DFT results

At the r2SCAN+SOC level, conduction electrons in ZnScRhO4 (Imma) shows a Seebeck coefficient α for a doping density of 1e+18/cm³ at 300 K of -430 μV/K, a Seebeck coefficient α for a doping density of 1e+19/cm³ at 300 K of -238 μV/K, a Seebeck coefficient α for a doping density of 1e+20/cm³ at 300 K of -83 μV/K and a Seebeck coefficient α for a doping density of 1e+21/cm³ at 300 K of -56 μV/K.

According to DFT (r2SCAN), Y3ScO6 (Ia-3) has an αV/3 at 100 K of 2.4 10⁻⁶/K, an αV/3 at 200 K of 5.8 10⁻⁶/K, an αV/3 at 300 K of 7.3 10⁻⁶/K, an αV/3 at 400 K of 8.0 10⁻⁶/K, an αV/3 at 500 K of 8.4 10⁻⁶/K and an αV/3 at 700 K of 8.8 10⁻⁶/K.

At the HSE06+SOC level, hole-type charge carriers in In2(CN2)3 (R-3c) shows a Seebeck coefficient α for a doping density of 1e+18/cm³ at 900 K of 812 μV/K, a Seebeck coefficient α for a doping density of 1e+19/cm³ at 900 K of 614 μV/K, a Seebeck coefficient α for a doping density of 1e+20/cm³ at 900 K of 415 μV/K and a Seebeck coefficient α for a doping density of 1e+21/cm³ at 900 K of 218 μV/K.

According to r2SCAN+rVV10, Mn3PS8 (R-3m) (300 K) has a lattice thermal conductivity κL in the a direction of 46 W/m·K, a κph ∥ b of 46 W/m·K and a lattice thermal conductivity along the c axis of 3.0 W/m·K.